anti-K2NiF4-type K4OBr2, S(Br) center, substitution level 1/10 by r2SCAN → cell length a 5.101 angstrom, c lattice constant 16.50 angstrom, average bond length at the dopant site (9 nearest neighbors) 3.295 angstrom, atomic volume change ΔΩ/Ω_0 -1.717 %
FrSnTe3 in P-1, #2 by r2SCAN → CBM effective mass 0.74 m₀
AlBiS2 in P2/c, (010) surface, 10.5 Å film by r2SCAN → average nearest-neighbor distance ⟨d_NN⟩ 2.445 angstrom, geometric slab thickness excluding atomic radii 9.136 angstrom, minimum nearest-neighbour distance 2.265 angstrom
BaSrMn2O5 in P4/mmm, #123, Ni(Mn) center, substitution level 1/8 by PBEsol+DMFT (remark: not the ground state) → largest screened d-shell local moment in the paramagnetic phase 3.747 μ_B, largest instantaneous d-shell moment m_inst 3.857 μ_B
InAl4AsPSb3 in Cm by PET-MAD-S 1.6+D3(BJ) (machine-learned potential) → E_f -0.33 eV/atom
WMoS3Se in P-6m2, #187, substitutional vanadium impurity at the W site (site 2 of 2), substitution level 1/6 by MACE-MPA-0+D3(BJ) (machine-learned potential) → ΔE_sub 0.04 eV
Mg4PtPdGe2 in P-6m2, (11-20) surface, 10.9 Å film by r2SCAN → surface energy γ 0.93 J/m²
Pd3Cu4 in R-3, #148, Zn(Cu) center (next to 8 Cu), substitution level 1/16 by r2SCAN → cell length a 11.10 angstrom, c lattice constant 5.148 angstrom, average bond length at the dopant site (8 nearest neighbors) 2.550 angstrom, atomic volume change ΔΩ/Ω_0 0.380 %
Sr3CaZr4N8 in C2/m by LDA (remark: doubtful: it includes the strain energy of another functional's geometry) → E_f -1.77 eV/atom
HgZn4S4Se in R3m, #160, Ga(Hg) center, substitution level 1/4 by HSE06 (remark: doubtful: the k-mesh, or the interpolation on it, may be too coarse) → calculated widest band gap in the vicinity of the Fermi level 1.826 eV, total spin magnetic moment of the cell 0.500 μ_B, largest local spin magnetic moment μ_spin 0.098 μ_B
SrNi2F6 in P-31m, #162, (11-20) surface, 10.4-Å-thick slab by PBEsol → ionisation energy 5.90 eV
Ba3Lu4O9 in R32, #155 by BEEF-vdW (remark: doubtful: it includes the strain energy of another functional's geometry) → E_f -3.28 eV/atom